DFT results

Co3PdSi4 [R3, No. 146], +2% biaxial strain parallel to (10-10) / DFT (PBE) / electronic DOS in a window of about ±0.2 eV centered on the Fermi energy: 0.450 states/eV per atom / E(ε) − E(0): 9.261 meV atom⁻¹
HfVNb2N4 [P2/m], -1.6% biaxial strain in the (100) plane / DFT-LDA / electronic DOS in a window of about ±0.2 eV centered on the Fermi energy: 0.530 states/eV per atom / E(ε) − E(0): 7.652 meV atom⁻¹ / direction-averaged in-plane stress σip (positive for tension): -7.334 GPa
NiCoSi4 [R-3m], on the lattice of RuCoSi4 / DFT-LDA / electronic DOS in a window of about ±0.2 eV centered on the Fermi energy: 0.219 states/eV per atom
La3Ga [Pm-3m] / DFT (PBE) / electronic DOS in a window of about ±0.2 eV centered on the Fermi energy: 1.355 states/eV per atom / average band velocity magnitude at EF: 3.087 10⁵ m/s
TiRh [Pm-3m, No. 221], same cell size and shape as FeRh / WC / electronic DOS in a window of about ±0.2 eV centered on the Fermi energy: 1.269 states/eV per atom / average band velocity magnitude at EF: 3.877 10⁵ m/s / C11: 258.9 GPa / C12: 340.5 GPa / C44: 93.57 GPa
D019 MoCo3 / DFT (PBE) / electronic DOS in a window of about ±0.2 eV centered on the Fermi energy: 0.750 states/eV per atom / spin polarization near the Fermi level: -9.26 % / largest local spin magnetic moment μ_spin: 0.401 Bohr magnetons
CuIn [P4/mmm, No. 123] / PW91 / electronic DOS in a window of about ±0.2 eV centered on the Fermi energy: 0.365 states/eV per atom / average band velocity magnitude at EF: 11.19 10⁵ m/s
WNb3 [P4/mmm, No. 123], same cell size and shape as WMo3 / DFT (PBEsol) / electronic DOS in a window of about ±0.2 eV centered on the Fermi energy: 0.919 states/eV per atom / average band velocity magnitude at EF: 6.357 10⁵ m/s / isotropic shear modulus μ (Hill approximation): 64.33 GPa / Hill-averaged Young's modulus: 180.2 GPa / C11: 383.0 GPa / C12: 284.6 GPa